We ran DFT (LDA) on CoNi2Al in R-3m and found that its computed band gap is 0.00 eV.
We ran PBE0@PBE on γ-Si3N4 in Fd-3m and found that its computed band gap is 5.41 eV. Experimentally, it has a band gap of 4.8 eV (c (cubic)).
We ran DFT-PBE on an isolated sheet of NaBiCl4 and found that its computed band gap is 2.87 eV.
We ran GW (G0W0 from PBE) on BaSb2O6 in P-31m (+2.4% biaxial strain in the (0001) plane) and found that its computed band gap is 4.17 eV.